Computed values

Compound; Symmetry; Case; Method; Remark; Ionization energy [eV]
BaNiF₆ (barium nickel fluoride); -; (11-20)-oriented slab, approximately 11 Å thick; r²SCAN; -; 8.98
Ag₄TeO₅; I4/m, no. 87; (001) facet, film 3.9 angstroms in thickness; HSE; doubtful: this k-mesh is coarse for a metal; 6.73
Sc₂Te₃ (scandium telluride); R-3c, no. 167; (0001) facet, film 9.9 angstroms in thickness; SCAN+rVV10; -; 5.61
ZnVO3; P-1; (001) surface, 10.0 Å film; GGA-PBEsol; -; 4.81
Ca₂GaGeAs; P2₁/m, no. 11; (010) facet, film 8.3 angstroms in thickness; HSE12; -; 3.97
Ba-Mg-Bi compound Ba₂MgBi₂; Cmc2₁, no. 36; (100) facet, film 7.5 angstroms in thickness; HSEsol; -; 3.62
HgBr₂ (mercury bromide); P-3m1, no. 164; free-standing 2D crystal, 1L; r2SCAN+rVV10; -; 7.29
ordered Ba₀.₅Ca₀.₅O; Pnma, no. 62; (010) facet, film 5.5 angstroms in thickness; r²SCAN; -; 2.64
LiBaGaP2; C2/m; (110) surface, 7.6 Å film; HISS+SOC; -; 4.56
Ag₂ZnSiO₄; I-4, no. 82; (100) facet, film 4.9 angstroms in thickness; DFT-LDA; -; 5.71
CuF₃ (copper fluoride); -; Br incorporated on the F sublattice (BrF) in a sheet, 1 out of 24; r2SCAN+D4; doubtful; 9.28
Sb₆SeTe₈; -; free-standing 2D crystal; vdW-DF3-opt2; -; 5.21
Na₃BrI₂; I4/mmm, no. 139; (110) facet, film 12.6 angstroms in thickness; r2SCAN-L; -; 6.12
AgBS₂; -; (100)-oriented slab, thickness ≈ 13 Å, indices referred to the ordered cell; SCAN+rVV10; -; 5.95
Pb2SeTe; C2/m; (010) surface, 11.1 Å film; r²SCAN; -; 4.66
Ga₂AlN₃ (gallium aluminum nitride); C222₁, no. 20; (110) facet, film 12.7 angstroms in thickness; HSE; -; 6.15
FrK2As; Fm-3m; (110) surface, 5.9 Å film; HISS; -; 2.02
SrMn₂F₆ (strontium manganese fluoride); P-31m, no. 162; (10-11) facet, film 7.0 angstroms in thickness; HSE; -; 6.42
KZrSe2F; P21/m; (010) surface, 7.7 Å film; GGA-PBEsol; -; 5.30
CsLiCd₃O₄ (cesium lithium cadmium oxide); Cm, no. 8; (010) facet, film 7.5 angstroms in thickness; DFT-LDA; -; 4.92
CdZn₂O₃ (cadmium zinc oxide); I4/mmm, no. 139; (110) facet, film 6.7 angstroms in thickness; GGA-PBEsol; -; 4.99
ordered In₀.₅Al₀.₅As₀.₅Sb₀.₅; Pmn2₁, no. 31; (110) facet, film 11.2 angstroms in thickness; r²SCAN; -; 5.16
Li2TlCl3; -; (010) film, about 8 Å thick (on the ordered crystal's own axes), with Rb for the outermost Tl; HISS+SOC; -; 6.95
CaZnAsH; R-3m, no. 166; (11-20) facet, film 10.2 angstroms in thickness; r²SCAN; -; 4.23